First-principles data

## MoSi2-type Ti2Pd (I4/mmm), Mn_Ti center, 1-in-18 replacement
r²SCAN+rVV10 results
remark: doubtful
net spin moment of the cell: 2.327 μB

## intermetallic NiCu2Al2 (Cm), (010) surface, film thickness 3.5 Å
r2SCAN results
remark: doubtful
density of states within about 0.2 eV of the Fermi level: 0.334 states/eV per atom